Computed values

Calculations on Si: the Si(001) surface with 2 N, 1 O and 1 H added, and 1 Si removed, structure 236af5 with r²SCAN yield a ΔE vs. initial structure of 0.37 eV.
With PBEsol, we obtain for HfO2: polar orthorhombic HfO2 with 4 C and 1 N added, and 3 O removed, in charge state +1, structure 7e15a9 a ΔE vs. initial structure of -0.87 eV.